DFT results

Crystal; Space group; System; Theory; Result; measured
CsNbTe3; No. 20; ISPIN = 1; r²SCAN+rVV10; formation enthalpy -0.80 eV/atom; -
LiMn2O4; Imma; -; r2SCAN; "mass per unit volume 4.31 g cm⁻³; formation energy ΔEcp relative to the most competing phases 2 meV/atom; cohesive energy per atom 4.92 eV/atom"; LiMn2O4 (Fd-3m): density = 4.31 g/cm³
Ca6Y7Sb3O24; No. 2; -; r2SCAN; formation enthalpy -3.13 eV/atom; -
RbBaMoSCl4; C2/m; -; r²SCAN+U+rVV10; atomic volume 26.6 A^3/atom; -